Computed values

TaInTlKSe4 [I222, orthorhombic]
functional: WC
enthalpy of mixing ΔH_mix from the I-42m end members KTl2TaSe4 and KIn2TaSe4: -1.355 meV per atom